Simulation summary

SrAg2Ga (R-3m, no. 166), uniaxially strained by +1.6% along [1-100], zero transverse strain; HSE06 (remark: without LO-TO splitting); highest-frequency Γ mode without LO–TO splitting 162 cm^-1
Ba2LuPO6 (Fm-3m, no. 225), ε_biax = +1.6% in the (001) plane, all other strains zero; HISS+SOC (remark: without LO-TO splitting); highest-frequency Γ mode without LO–TO splitting 781 cm^-1
IrO2 (Pa-3); PBEsol (remark: without LO-TO splitting); highest-frequency Γ mode without LO–TO splitting 701 cm^-1; vs measured: IrO2 (rutile, P42/mnm): highest zone-centre phonon = 752 cm⁻¹ (A1g, highest of Raman-active modes only, Raman scattering)
Cd6HfO8 (Fm-3m, no. 225), in the Ca6HfO8 lattice; r2SCAN+D3(BJ) (remark: without LO-TO splitting); highest-frequency Γ mode without LO–TO splitting 592 cm^-1